First-principles data

## ordered Cs₀.₅K₀.₅MgSb (P4mm), neutral Cu interstitial defect, 24-atom cell
r2SCAN results
net spin magnetisation per cell: 1 μB
largest single-site spin moment (m_max): 0.125 μB

## Ca₂GaGeAs (P2₁/m)
r2SCAN results
heat of formation: -0.82 eV atom⁻¹

## orthorhombic PbCl₂, Tl on the Pb site, 1 in 8
LDA results
remark: doubtful: the moment doesn't fit the electron count, so bands are partly filled on this k-mesh
calculated width of the largest electronic gap close to EF: 2.753 eV
calculated highest occupied to lowest unoccupied eigenvalue gap: 0.000 eV
expt.: undoped PbCl2 (orthorhombic, Pnma): band gap = 4.88 eV (298 K)

## Mg₂Pd₉In (P4/mmm), Sn on the In site, 1 in 4
rMS-RPBEl results
remark: doubtful: it includes the strain energy of another functional's geometry
substitution energy E_sub: -0.44 eV

## Sc₃HfCu₂ (P4/mmm), neutral Sc vacancy (8-fold site), 24-atom cell
HSE06 results
density of electronic states g(E) within roughly 0.4 eV on either side of the Fermi level: 0.729 states/eV per atom

## Sc₂Ga₃AlN₆ (P2/m), neutral N vacancy (next to 2 Al, 2 Ga and 2 Sc), 24-atom cell
HSE06 results
calculated width of the largest electronic gap close to EF: 0.634 eV
calculated highest occupied to lowest unoccupied eigenvalue gap: 0.000 eV

## ordered Ta₀.₂₅Nb₀.₇₅S₂ (Immm)
HISS results
remark: doubtful: the cells may differ in a second way, such as a distortion that only some of them made, so their differences needn't come from the stated change
cell volume per atom: 20.2 Å³ per atom

## Ta₂RuSi₂ (C2/m), Ge on the Si site, 1 in 12
MS0 results
remark: doubtful: it includes the strain energy of another functional's geometry
substitution energy E_sub: 0.45 eV

## Al₆Ge₅ (R3̄c), Cr on the Al site, 1 in 24
PBEsol results
substitution energy E_sub: 1.50 eV

## BaPdZnAl (R3m), (112̄0) face, 8.7 Å film
HSE06 results
remark: doubtful: it includes the strain energy of another functional's geometry
specific surface energy: 0.78 J/m^2

## FeAsSe (P2₁/c), (010) face, 14.5 Å film
WC results
remark: doubtful: it includes the strain energy of another functional's geometry
specific surface energy: 1.29 J/m^2

## TiCo2B4 (Immm), neutral B vacancy (3-fold site), 35-atom cell
HSE06 results
density of electronic states g(E) within roughly 0.4 eV on either side of the Fermi level: 0.279 states/eV per atom